When the etch step *Ga + *OH + HI(g) → *Ga-I + H2O(g) (HI turning OH into H2O) on GaN(0001) with a mixed termination of 75% Ga–OH and 25% Ga–H2O (1.05 nm² supercell) is calculated with r2SCAN+rVV10 (remark: the polar slab has an unscreened field; the surface is metastable, as it has a lower form), the Ga-I distance in the product between the atoms that were meant to bond is 4.12 Å.